We ran r²SCAN on NbWC₂ (space group No. 123) (remark: doubtful: it includes the strain energy of another functional's geometry) and found that its excess enthalpy over a mechanical mixture of Fm3̄m NbC and Fm3̄m WC is -13.69 meV/atom.